DFT results

| crystal | case | method | remark | Al 2p3/2 binding energy shift relative to Al bonded to 2 C and Cl in gas-phase AlMe2Cl [eV] | ΔEIS(Al 2p3/2) vs. Al bonded to 2 C and Cl in gaseous AlMe2Cl [eV] | screening (final-state) component of the Al 2p3/2 XPS shift relative to Al bonded to 2 C and Cl in free Me2AlCl molecules [eV] |
|---|---|---|---|---|---|---|
| hydroxylated α-Al2O3(0001), with 15.3 bridging OH per nm² | Al atom (in CH3AlClO3; bonded to O and Cl, and to 3 O of the surface) of the adsorbed product of the step O-AlMeCl* + O3 → O-AlCl(OOOMe)* (earlier: AlMe2Cl monomer binds at O-H and loses Me as CH4), coverage 0.73 per nm² | r2SCAN ΔSCF on r2SCAN+rVV10 geometries | not checked against measurements; the product may have lower forms | -2.01 | -0.99 | -1.02 |